At the LAK on r2SCAN geometries level, an O atom (bonded to 1 In and 2 Ga; 2.86 Å from the defect) at an O vacancy holding one H (charge +1; as H on metal; the missing O was bonded to 1 In and 2 Ga; nearest metals Ga at 1.9 Å, Ga at 2.1 Å, In at 2.2 Å, Ga at 3.6 Å and Ga at 3.6 Å) in amorphous In-Ga oxide (In:Ga = 1:5) (remark: such values missed their lab check; a learned potential made the glass) shows a ¹⁷O C_Q of 4.34 MHz.

At the r2SCAN meta-GGA level, an O atom (bonded to 3 In and 1 Ga; 2.75 Å from the defect) at interstitial H (charge -1; as H on metal; nearest metals Ga at 1.8 Å, In at 1.9 Å, Ga at 2.5 Å, Ga at 2.9 Å and Ga at 3.1 Å) in amorphous In-Ga oxide (In:Ga = 2:1) (remark: such values missed their lab check; a learned potential made the glass; usually not the lowest form at this charge) shows a ¹⁷O C_Q of 1.85 MHz and an EFG asymmetry parameter η of 0.83.